Computed values

Q: What does LDA (VWN) give for cubic InSc₃O in Pm3̄m, #221?
A: The DOS near E_F (about ±0.2 eV) is 0.669 states/eV per atom.